{"formula": "Lu2Hf3ZrC3N3", "sg": "Pmma", "case": "(001) surface, slab: large", "xc": "DFT (r2SCAN)", "adsorption energy of CO by r2SCAN [eV]": -1.02}
{"formula": "MnSbS₂Br", "sg": "No. 12", "xc": "r²SCAN+U+rVV10", "density [g/cm³]": 4.60, "energy above competing phases [meV/atom]": -34}
{"formula": "Sc₄TaC₄", "sg": "No. 12", "xc": "DFT (r2SCAN)", "remark": "the magnetic order is undecided", "largest atomic moment [μB]": 0.07, "magnetisation [T]": 0.09, "size of the spin polarisation at Fermi level [%]": 10}
{"formula": "tetragonal scheelite BiVO₄(101) surface", "sg": "No. 88", "xc": "DFT (r2SCAN)", "ionization potential [eV]": 6.30}